Calculated properties

We ran r2SCAN on r2SCAN+rVV10 geometries on a Cl atom (bonded to Nb) of intact adsorbed NbCl5 on bare RuAl(110) (coverage 1.00 per nm²) (remark: at best metastable, as a reacted form is lower) and found that its Bader charge on Cl in the ground state is -0.53 e.

When a Cl atom (bonded to Si, and to Al of the surface) of intact adsorbed SiMe3Cl on clean α-Al2O3(0001) slab (θ = 0.73 nm⁻²) is calculated with r2SCAN on r2SCAN+rVV10 geometries (remark: at best metastable, as a reacted form is lower), the Bader charge on Cl in the ground state is -0.80 e, the Bader charge on Cl in the core-hole state, including the charge of the hole is -0.04 e and the ΔN_Bader of the adsorbate (core-hole state minus ground state, overestimates charge transfer) is 0.10.